Computed values

Al4TaTi in Amm2, orthorhombic, (010) face, d_slab = 5.9 Å
functional: DFT-PBE
electron work function: 4.01 eV

Hf3Ge2 in P4/mbm, (100) surface, 3.5 Å film
functional: DFT-PBEsol
electron work function: 3.98 eV

Mo2W in I4/mmm, tetragonal, (110) face, d_slab = 11.1 Å
functional: DFT (LDA)
electron work function: 4.84 eV

Mo2NbTa in Fm-3m, cubic, (110) face, d_slab = 6.8 Å
functional: DFT (LDA)
electron work function: 4.86 eV